Relaxed structures from a DFT study of these cases:
- an O vacancy with added Cl near the interface of SiO2 on Si(001) (model 2)
- an O vacancy near the interface of SiO2 on Si(001) (model 2)

They can include metastable forms and reference structures, such as a clean host or a free molecule. Learned potentials proposed many of the starting structures, and made any amorphous part.

A periodic cell (ClH6O83Si167, charge -1), relaxed in HSE06:
257
Lattice="12.1738 0 0 0 12.1738 0 0.0833 -0.0539 29.9199" pbc="T T T"
H 12.086 8.166 0.072
Si 9.037 6.941 0.227
Si 7.024 10.746 0.559
Si 4.095 5.249 0.696
O 7.826 7.925 0.687
Si 0.928 0.409 0.838
O 8.586 5.57 0.953
Si 10.04 3.009 1.108
O 3.874 6.798 1.091
Si 11.133 7.749 1.112
H 3.518 1.226 1.168
Si 4.906 1.752 1.249
Si 12.174 4.096 1.244
O 2.037 11.429 1.168
Si 10.905 11.642 1.283
O 2.977 9.102 1.904
Si 7.303 8.843 1.961
Si 6.145 0.049 2.233
Si 1.121 2.337 2.312
Si 8.724 4.591 2.258
Si 4.732 3.755 2.389
Si 3.532 7.656 2.437
Si 9.913 1.15 2.497
Si 12.035 6.069 2.483
Si 10.981 9.652 2.483
Si 2.505 10.564 2.473
Si 5.578 8.01 3.526
Si 6.73 4.274 3.554
Si 9.019 9.193 3.635
Si 4.347 11.497 3.628
Si 7.924 0.664 3.652
Si 2.947 3.005 3.691
Si 1.782 6.681 3.716
Si 10.26 5.462 3.84
Si 0.626 10.222 3.84
Si 11.637 1.816 3.886
Si 6.122 6.132 4.908
Si 3.67 1.165 4.984
Si 7.301 2.48 5.003
Si 4.93 9.72 5.032
Si 8.482 10.998 5.03
Si 2.381 4.841 5.056
Si 9.627 7.356 5.056
Si 0.038 12.108 5.136
Si 10.963 3.658 5.169
Si 1.211 8.433 5.18
Si 4.28 5.484 6.311
Si 1.884 0.565 6.422
Si 5.478 1.834 6.356
Si 9.104 3.038 6.434
Si 7.847 6.711 6.414
Si 11.489 7.893 6.441
Si 3.092 9.1 6.411
Si 6.696 10.367 6.415
Si 10.326 11.544 6.411
Si 0.609 4.275 6.491
Si 6.086 0.019 7.744
Si 4.872 3.664 7.717
Si 3.671 7.276 7.745
Si 9.732 1.199 7.766
Si 1.243 2.402 7.771
Si 8.493 4.88 7.767
Si 12.133 6.095 7.819
Si 7.274 8.541 7.775
Si 10.928 9.735 7.787
Si 2.472 10.924 7.781
Si 7.914 0.589 9.11
Si 11.578 1.785 9.118
Si 3.058 3.043 9.114
Si 6.679 4.255 9.121
Si 1.824 6.724 9.117
Si 5.456 7.925 9.125
Si 9.101 9.131 9.133
Si 0.609 10.338 9.119
Si 4.282 11.583 9.122
Si 10.31 5.47 9.154
Si 2.432 4.883 10.445
Si 3.651 1.212 10.495
Si 7.278 2.394 10.456
Si 10.938 3.608 10.457
Si 6.093 6.108 10.463
Si 9.723 7.326 10.49
Si 1.212 8.538 10.506
Si 4.865 9.765 10.48
Si 8.527 10.962 10.497
Si 12.188 12.143 10.511
Si 9.108 2.962 11.795
Si 0.593 4.27 11.777
Si 4.265 5.499 11.795
Si 7.902 6.734 11.838
Si 3.036 9.204 11.845
Si 6.691 10.375 11.831
Si 1.843 0.577 11.881
Si 5.474 1.801 11.858
Si 11.536 7.939 11.862
Si 10.367 11.517 11.881
Si 1.228 2.466 13.128
Si 8.494 4.824 13.065
Si 12.11 6.067 13.142
Si 3.666 7.351 13.109
Si 9.718 1.162 13.21
Si 4.893 3.677 13.152
Si 7.358 8.607 13.2
Si 6.019 12.131 13.247
Si 10.996 9.733 13.326
Si 2.412 10.943 13.341
Si 1.788 6.791 14.365
Si 11.586 1.86 14.469
Si 3.066 3.079 14.466
Si 6.738 4.269 14.497
Si 10.249 5.39 14.458
Si 5.501 7.978 14.456
Si 7.866 0.511 14.563
Si 9.153 9.143 14.683
Si 4.247 11.515 14.732
Si 0.622 10.306 14.789
Si 2.506 5.018 15.652
Si 6.346 6.226 15.749
Si 7.387 2.43 15.811
Si 3.64 1.322 15.917
Si 10.937 3.628 15.878
Si 9.415 7.088 15.854
Si 12.175 0.16 15.954
Si 1.047 8.272 16.039
Si 4.837 9.569 16.076
Si 8.495 10.965 16.1
O 7.84 6.707 16.353
Si 0.519 4.792 16.934
Si 4.219 6.083 16.938
Si 10.122 0.24 17.144
Si 5.538 2.008 17.148
Si 9.294 2.486 17.205
Si 11.394 6.82 17.235
Si 3.167 8.236 17.234
Si 1.736 1.116 17.284
Si 6.74 9.98 17.476
O 5.28 3.366 17.997
O 5.972 0.892 18.24
H 2.123 0.108 18.302
Si 1.404 3.253 18.436
Cl 9.995 5.344 18.374
Si 4.285 4.483 18.607
O 11.533 7.679 18.63
O 8.826 2.773 18.768
O 10.532 10.062 18.777
O 2.87 3.769 18.949
O 3.016 8.521 18.86
Si 6.015 11.626 18.948
Si 10.673 11.601 19.242
Si 7.364 8.476 19.306
O 6.416 7.144 19.448
O 8.954 8.105 19.384
Si 10.496 8.598 19.433
O 4.555 11.368 19.61
O 0.536 3.053 19.784
O 12.18 11.878 19.808
O 4.941 4.995 19.995
O 7.085 11.662 20.156
Si 8.875 2.942 20.372
Si 3.009 8.328 20.464
H 7.064 9.247 20.531
O 9.688 11.892 20.499
Si 5.492 6.397 20.566
O 2.416 0.065 20.856
O 10.384 2.812 20.901
O 4.205 7.325 20.926
O 11.127 8.755 20.911
O 8.205 4.288 20.986
O 1.55 7.848 20.977
Si 3.709 11.269 20.972
Si 8.232 0.123 21.077
O 8.061 1.724 21.055
Si 0.828 0.03 21.166
Si 11.956 2.821 21.173
O 3.255 9.744 21.186
Si 0.108 7.954 21.706
O 0.309 1.422 21.782
O 11.708 6.457 21.847
O 6.395 5.995 21.86
O 4.622 11.67 22.241
O 0.09 3.93 22.286
Si 7.327 4.731 22.276
O 0.62 11.07 22.274
H 8.099 11.796 22.444
O 6.454 3.457 22.767
Si 11.985 5.348 22.965
O 0.193 8.696 23.153
Si 12.234 10.263 23.532
O 8.243 5.149 23.556
Si 4.63 -0.022 23.774
O 4.964 1.546 23.777
O 1.127 5.811 23.759
O 10.708 10.745 23.795
O 10.789 5.339 24.037
Si 6.078 2.647 24.105
O 3.176 11.887 24.426
Si 9.412 4.783 24.615
O 5.74 11.385 24.649
O 7.341 1.895 24.804
O 9.584 3.177 24.771
O 8.221 10.59 24.822
O 0.959 10.554 24.855
O 3.21 5.213 25.046
O 5.588 6.33 24.979
O 6.31 8.86 24.98
Si 9.732 11.088 25.033
O 5.444 3.71 25.135
O 9.639 0.53 25.221
Si 1.628 5.409 25.219
Si 8.832 1.919 25.441
Si 6.734 10.366 25.378
Si 4.717 5.079 25.524
Si 2.379 10.993 25.495
O 0.947 3.989 25.645
Si 6.016 7.583 25.902
O 3.265 9.707 25.915
O 9.146 5.46 26.069
O 1.269 6.62 26.236
O 10.337 10.201 26.239
O 2.881 2.455 26.571
Si 1.355 2.919 26.796
O 7.334 7.231 26.765
O 0.427 1.568 26.861
O 4.814 7.899 26.931
O 2.139 11.785 26.881
O 8.75 2.205 27.028
O 6.661 10.523 27.007
O 4.711 5.152 27.14
H 3.6 2.632 27.183
Si 8.244 6.01 27.291
Si 3.704 8.995 27.305
O 12.011 8.507 27.525
Si 1.078 7.432 27.621
Si 11.131 9.884 27.592
Si 0.9 0.239 27.693
O 7.279 4.795 27.782
O 12.019 11.207 27.886
O 2.41 8.294 27.967
O 5.398 2.905 28.111
O 1.144 3.7 28.177
Si 5.746 4.495 28.173
O 5.482 0.278 28.291
O 4.411 10.038 28.335
Si 5.822 10.855 28.38
O 9.281 0.16 28.53
Si 8.856 1.72 28.548
O 9.118 6.573 28.54
O 0.899 6.282 28.764
O 10 9.799 28.772
Si 5.839 1.659 29.062
O 1.275 0.739 29.19
O 7.432 1.807 29.299
Si 1.291 4.794 29.331
O 9.839 2.659 29.419
O 5.466 5.115 29.628
Si 9.389 11.097 29.607
O 2.854 4.737 29.803

A periodic cell (ClH6O83Si167, net moment 1 μB), relaxed in HSE06:
257
Lattice="12.1738 0 0 0 12.1738 0 0.0833 -0.0539 29.9199" pbc="T T T"
H 12.092 8.158 0.075
Si 9.046 6.94 0.237
Si 7.024 10.74 0.553
Si 4.106 5.25 0.689
O 7.831 7.918 0.698
Si 0.933 0.397 0.829
O 8.596 5.564 0.955
Si 10.051 3.004 1.113
O 3.885 6.797 1.094
Si 11.141 7.745 1.119
H 3.524 1.225 1.166
Si 4.912 1.752 1.246
Si 0.01 4.096 1.242
O 2.043 11.422 1.173
Si 10.909 11.632 1.28
O 2.982 9.096 1.912
Si 7.306 8.842 1.964
Si 6.149 0.045 2.23
Si 1.127 2.331 2.303
Si 8.731 4.585 2.259
Si 4.739 3.755 2.386
Si 3.54 7.65 2.44
Si 9.921 1.141 2.498
Si 12.042 6.064 2.488
Si 10.988 9.647 2.488
Si 2.511 10.559 2.478
Si 5.584 8.006 3.532
Si 6.735 4.269 3.555
Si 9.024 9.189 3.639
Si 4.353 11.493 3.631
Si 7.928 0.657 3.651
Si 2.952 3.001 3.686
Si 1.789 6.673 3.719
Si 10.266 5.455 3.844
Si 0.632 10.216 3.846
Si 11.646 1.809 3.884
Si 6.128 6.126 4.911
Si 3.674 1.162 4.984
Si 7.305 2.473 5.004
Si 4.935 9.716 5.037
Si 8.487 10.993 5.034
Si 2.387 4.833 5.059
Si 9.631 7.35 5.059
Si 0.043 12.103 5.14
Si 10.969 3.649 5.17
Si 1.217 8.424 5.184
Si 4.287 5.476 6.315
Si 1.89 0.561 6.423
Si 5.482 1.827 6.359
Si 9.109 3.029 6.436
Si 7.852 6.703 6.419
Si 11.494 7.885 6.444
Si 3.098 9.09 6.415
Si 6.701 10.361 6.421
Si 10.33 11.539 6.415
Si 0.614 4.268 6.493
Si 6.09 0.013 7.749
Si 4.879 3.658 7.721
Si 9.734 1.192 7.773
Si 1.246 2.396 7.774
Si 8.499 4.87 7.771
Si 12.136 6.086 7.824
Si 3.675 7.266 7.753
Si 7.275 8.531 7.78
Si 10.93 9.727 7.788
Si 2.475 10.917 7.779
Si 7.916 0.583 9.121
Si 11.582 1.78 9.123
Si 3.063 3.04 9.115
Si 6.687 4.245 9.128
Si 1.826 6.713 9.124
Si 5.46 7.912 9.138
Si 9.103 9.121 9.134
Si 0.612 10.333 9.116
Si 4.284 11.569 9.121
Si 10.315 5.459 9.161
Si 3.662 1.204 10.485
Si 7.287 2.389 10.473
Si 10.941 3.599 10.469
Si 2.433 4.872 10.457
Si 6.101 6.093 10.476
Si 9.719 7.315 10.493
Si 1.213 8.535 10.503
Si 4.866 9.755 10.488
Si 8.526 10.949 10.5
Si 12.189 12.135 10.51
Si 9.117 2.96 11.82
Si 0.593 4.26 11.796
Si 4.271 5.476 11.805
Si 6.692 10.36 11.84
Si 1.855 0.575 11.866
Si 5.477 1.781 11.861
Si 7.907 6.722 11.856
Si 11.534 7.942 11.853
Si 3.032 9.192 11.851
Si 10.367 11.505 11.877
Si 1.237 2.446 13.135
Si 8.497 4.817 13.101
Si 12.084 6.074 13.136
Si 3.676 7.336 13.11
Si 9.719 1.14 13.216
Si 4.889 3.645 13.16
Si 7.343 8.594 13.216
Si 10.967 9.713 13.329
Si 2.436 10.958 13.328
Si 6.039 12.121 13.257
Si 1.788 6.751 14.341
Si 11.599 1.815 14.47
Si 3.068 3.033 14.493
Si 6.718 4.245 14.506
Si 10.242 5.468 14.491
Si 5.492 7.949 14.482
Si 7.881 0.506 14.59
Si 9.136 9.126 14.706
Si 0.611 10.359 14.736
Si 4.274 11.494 14.738
Si 2.532 5.005 15.655
Si 7.399 2.429 15.834
Si 10.919 3.627 15.791
Si 6.247 6.162 15.776
Si 9.257 7.068 15.905
Si 1.286 8.391 15.932
Si 12.155 0.141 16.016
Si 3.671 1.276 15.95
Si 4.904 9.571 16.1
Si 8.502 10.967 16.136
O 7.715 6.624 16.448
Si 11.341 7.706 16.764
Si 0.678 4.307 16.894
Si 4.186 6.022 17.011
Si 10.108 0.24 17.247
Si 5.57 1.984 17.182
Si 9.333 2.576 17.194
Si 1.829 0.82 17.349
Si 3.28 8.239 17.267
Si 6.773 9.971 17.529
O 5.333 3.344 18.043
O 11.159 8.68 18.054
O 6.007 0.852 18.249
Cl 12.152 5.931 18.175
H 2.206 11.823 18.177
Si 1.524 2.885 18.517
O 9.107 3.345 18.647
Si 4.283 4.395 18.679
O 3.03 8.524 18.871
O 2.922 3.566 19.015
Si 6.046 11.616 19.02
O 8.902 7.842 19.256
Si 7.338 8.369 19.278
Si 10.235 8.752 19.374
O 6.335 7.087 19.457
O 9.73 10.262 19.478
Si 10.447 11.711 19.454
O 4.563 11.361 19.633
O 0.499 2.947 19.769
O 12.033 11.696 19.853
O 4.887 4.951 20.07
Si 8.906 3.242 20.254
O 7.098 11.743 20.25
Si 3.001 8.317 20.476
H 7.169 9.163 20.517
O 7.857 2.058 20.567
Si 5.444 6.364 20.618
O 11.17 8.482 20.635
O 9.665 0.273 20.663
O 2.327 0.024 20.762
O 10.341 2.958 20.935
O 1.552 7.787 20.948
Si 8.11 0.538 21.044
O 8.273 4.54 20.989
O 4.177 7.313 20.961
Si 3.653 11.27 20.958
Si 11.916 2.774 21.182
O 3.22 9.74 21.189
Si 0.753 12.116 21.15
Si 0.083 7.833 21.616
O 0.183 1.328 21.739
O 11.737 6.323 21.796
O 6.337 6.002 21.923
O 4.53 11.72 22.227
O 0.166 3.836 22.304
Si 7.361 4.8 22.316
O 0.645 11.006 22.285
H 7.923 0.36 22.485
O 6.595 3.436 22.763
Si 12.024 5.264 22.964
O 12.226 8.635 23.03
Si 12.213 10.183 23.511
O 8.258 5.227 23.6
O 4.981 1.564 23.744
O 1.149 5.782 23.747
Si 4.598 0.003 23.768
O 10.712 10.726 23.791
O 10.82 5.277 24.02
Si 6.114 2.646 24.094
O 3.148 11.903 24.43
Si 9.43 4.787 24.633
O 5.716 11.382 24.603
O 7.332 1.865 24.837
O 9.548 3.175 24.756
O 0.988 10.409 24.809
O 8.208 10.627 24.782
O 3.23 5.226 25.044
O 5.606 6.348 24.968
O 6.326 8.871 24.969
Si 9.728 11.086 25.025
O 5.464 3.735 25.08
O 9.658 0.529 25.217
Si 1.647 5.402 25.219
Si 6.725 10.386 25.351
Si 8.834 1.908 25.451
Si 4.74 5.094 25.509
Si 2.373 10.947 25.469
O 0.981 3.977 25.644
Si 6.045 7.594 25.896
O 3.31 9.699 25.889
O 9.204 5.461 26.091
O 1.264 6.62 26.218
O 10.312 10.181 26.227
O 2.896 2.418 26.601
O 7.372 7.234 26.74
Si 1.372 2.906 26.802
O 2.089 11.728 26.848
O 0.435 1.562 26.855
O 4.85 7.902 26.938
O 8.773 2.202 27.035
O 6.655 10.551 26.979
O 4.738 5.148 27.124
H 3.619 2.654 27.187
Si 8.273 6.018 27.294
Si 3.727 8.992 27.292
O 12.014 8.509 27.516
Si 1.084 7.434 27.606
Si 11.115 9.874 27.584
Si 0.885 0.221 27.68
O 7.301 4.804 27.774
O 2.422 8.295 27.936
O 11.979 11.213 27.873
O 5.42 2.912 28.104
O 1.151 3.698 28.176
Si 5.768 4.501 28.167
O 5.487 0.287 28.29
O 4.417 10.045 28.323
Si 5.826 10.864 28.364
O 9.279 0.15 28.533
O 9.132 6.583 28.549
Si 8.867 1.713 28.555
O 0.913 6.285 28.751
O 9.989 9.784 28.767
Si 5.85 1.666 29.061
O 1.281 0.708 29.175
O 7.443 1.809 29.303
Si 1.301 4.797 29.326
O 9.854 2.648 29.425
O 5.477 5.121 29.62
Si 9.388 11.085 29.606
O 2.864 4.74 29.797
